adsorbed CH₂C(O)CHC(CH₂)O on Ir(100) / rev-vdW-DF2 / net Bader charge on the adsorbate -0.87 e / work function change on adsorption (one adsorbate per 1.19 nm²) -0.88 eV / highest harmonic wavenumber of the adsorbate 3083 cm-1